DFT results

[r²SCAN] NiNbGe (Pnma), under biaxial strain of -1% in the (001) plane: density of states N(E) averaged over approximately EF ± 0.4 eV = 0.589 states/eV per atom, strain energy Es = 3.173 meV/atom, mean in-plane stress σ∥ (positive = tensile) = -3.456 GPa
[GGA-PBEsol] BiSn2Pd8 (C2/m): density of states N(E) averaged over approximately EF ± 0.4 eV = 0.472 states/eV per atom
[HISS] C12Cl8N4S2 (C2/m), at a pressure of 2 GPa: calculated minimum direct band gap = 1.431 eV
[PET-OMat-S (machine-learned potential)] Zn6Co3Ta2Hf (Cmm2) (remark: without LO-TO splitting): highest-frequency Γ mode without LO–TO splitting = 209 cm-1
[GGA-PBEsol] Ni2Ru4Lu5Y (I4/mmm): calculated energy band gap = 0.00 eV
[r²SCAN] Al2NbV3N2 (P3m1): unit cell dimension a = 2.885 Å, lattice constant c = 13.48 Å, ρ = 5.601 g/cm³, mean nearest-neighbour (NN) spacing = 2.205 Å, shortest center-to-vertex distance in the V coordination polyhedron = 1.999 Å, maximum first-shell bond length around vanadium = 2.021 Å
[LDA] VTaO5 (Pmc2_1), under biaxial strain of +4.5% in the (001) plane, other dimensions fixed (remark: doubtful): directionally averaged hole effective mass (harmonic mean) = 5.622 m_e
[PET-MAD-S 1.6 (machine-learned potential)] Cs2TiF2Cl4 (C2/m): atomic volume = 28.7 Å^3/atom